First-principles data

At the PET-OMat-S (machine-learned potential) level, SrBiSe3 (C2/m) shows a bulk modulus of 20 GPa.
At the DFT (PBEsol) level, TiOs2Sn (Fm-3m) shows a bulk modulus of 255 GPa.
At the DFT (PBEsol) level, TaCo<sub>2</sub>B<sub>4</sub> (#71) shows a bulk modulus of 317 GPa.
According to PET-OMat-S (machine-learned potential), Zr<sub>2</sub>Ni<sub>4</sub>ZnAl (#164) has a bulk modulus of 145 GPa.
According to rVV10, As5P3 (P1) has a bulk modulus of 32 GPa.
At the SevenNet-l3i5 (machine-learned potential) level, In<sub>3</sub>Al<sub>2</sub>NP<sub>4</sub> (#44) shows a bulk modulus of 68 GPa.
At the DFT (PBEsol) level, NaScGeO<sub>4</sub> (#82) shows a bulk modulus of 40 GPa.
At the DFT (PBEsol) level, Na2SrPbI6 (R3) shows a bulk modulus of 16 GPa.
At the PET-MAD-S 1.6 (machine-learned potential) level, GaAlBSb<sub>3</sub> (#20) shows a bulk modulus of 64 GPa.
At the PET-OMat-S (machine-learned potential) level, Ti<sub>3</sub>NbZn<sub>2</sub> (#123) shows a bulk modulus of 112 GPa.
At the DFT (LDA) level, ScNiC<sub>2</sub> (#38) shows a bulk modulus of 201 GPa.
According to DFT (PBEsol), Zn<sub>2</sub>HfSiO<sub>6</sub> (#146) has a bulk modulus of 221 GPa.